Computed values

L21 InAg2Er by r²SCAN (remark: 4f moments left out) -> net spin moment 0.0 μ_B/atom
potassium persulfate [P-1] by HSE06 -> net spin moment 0.0 μ_B/atom
CsSnVO4 [P3m1] by r2SCAN+rVV10 -> net spin moment 0.0 μ_B/atom
Na2CaB2O5 [C2] by r²SCAN -> net spin moment 0.0 μ_B/atom
BaSn2 intermetallic [P-3m1] by r²SCAN -> net spin moment 0.0 μ_B/atom
rubidium potassium zinc antimonide Rb2K2ZnSb2 [R-3m] by r2SCAN+rVV10 -> net spin moment 0.0 μ_B/atom
antifluorite Li2Te [Fm-3m] by HSE06 -> net spin moment 0.0 μ_B/atom
C14 Be2Mo by r²SCAN -> net spin moment 0.0 μ_B/atom